## La4BiAs2 (space group P2_1/m), neutral interstitial As (As(i)), 28-atom cell, from the pure elements
BEEF-vdW results
remark: doubtful: it includes the strain energy of another functional's geometry
formation energy E_f: -0.70 eV